Calculated properties

Formula, System, Theory, Remark, Result, experiment
P63/mmc Tc(10-10) on Ima2 Sr2In2O5(100), -, r²SCAN+rVV10, -, shortest distance across the interface 1.94 Å; interface dipole -0.17 eV, -
film of Pd2Si(10-10) on SrCN2(01-12), -, r²SCAN+rVV10, -, shortest distance across the interface 1.84 Å; interface dipole 1.66 eV, -
PdTe2 in contact with 4H-SiC(0001), -, r2SCAN, -, specific interfacial energy 1.23 J m-2, -
SrP(10-10)/Ge3N4(10-10) stack, -, r²SCAN+rVV10 with HSE06 band edges, -, VBM of SrP relative to Ge3N4 2.52 eV; CBM of SrP relative to Ge3N4 -0.17 eV, -
largely disordered HfNi on amorphous HfO2, -, r2SCAN, a learned potential made the glass, vacuum work function of the separated metal slab 3.510 eV; unrelaxed work of separation 4.393 J m-2, -
SnSe2/WSe2 vdW heterojunction, -, HSE06 with r²SCAN's spin-orbit shift, -, calculated bandgap of WSe2 1.720 eV; calculated bandgap of SnSe2 1.452 eV, -
Ba2NF(0001)/Zr2N2S(0001) stack, -, r²SCAN+rVV10 with HSE06 band edges, -, VBM of Ba2NF relative to Zr2N2S 0.66 eV; CBM of Ba2NF relative to Zr2N2S 1.06 eV, -
SnS/Bi2Te2S vdW heterojunction, -, r²SCAN+rVV10, -, binding energy between the layers 17.87 meV/Å²; separation between the two sheets 3.408 Å; interface dipole -0.061 eV, -
film of CaTe(100) on La2SiO5(010), -, r²SCAN+rVV10, -, work of separation 0.63 J m-2; shortest distance across the interface 2.21 Å; interface dipole 0.82 eV, -
Bi_Ge or Bi_Si substitutional defect at the C49-TiSi2(010)/Si0.5Ge0.5(001) interface, 1.62×10¹⁴ cm⁻², r2SCAN, the reference site may not be converged; a lone dopant may differ; an idealized interface; this method failed its lab check, partition energy between C49-TiSi2 and Si0.5Ge0.5 (E in C49-TiSi2 minus E in Si0.5Ge0.5) 1.42 eV, -
Ag(111)/GaN(10−10) (wurtzite type), -, r²SCAN+rVV10 with HSE06 band edges, -, electron injection barrier 1.47 eV, "Ag on GaN: Schottky barrier for electrons 0.95 eV ((01-10) face, UHV-cleaved surface, secondary electron threshold)"
Al3Sc(111)/WSi-terminated W5Si3(110) (W5Si3 type), -, r²SCAN+rVV10, -, work of separation 3.57 J m-2; work of adhesion (limited to the metal's work of cohesion) 3.00 J m-2; wetting angle 0 deg; separation between the metal and substrate slabs 1.98 Å, -